TaCo2In (Fm-3m, #225) was studied in DFT (PBEsol), where its D(E) averaged from about 0.2 eV below to about 0.2 eV above EF equals 0.410 states/eV per atom, its mean carrier speed at the Fermi energy equals 2.953 10⁵ m/s, its spin polarization near EF equals 17.53 %, its shear modulus (VRH average) equals 91.50 GPa, its polycrystalline Young's modulus (Hill) equals 238.8 GPa and its C11 equals 288.9 GPa. Within HSE12s+SOC, Ba2CoAgC (P4/mmm, #123) (external pressure of 1.5 GPa) is found to have a calculated band gap of 0.0 eV. Within LAK, PbGe2Br6 (C2/m, #12) is found to have an electron effective mass m* of 0.95 m_0. Within hybrid DFT (HSE06), Ge6SSeTe4 (P3m1, #156) (under biaxial strain of -1% in the (0001) plane) is found to have a calculated band gap of 0.5 eV.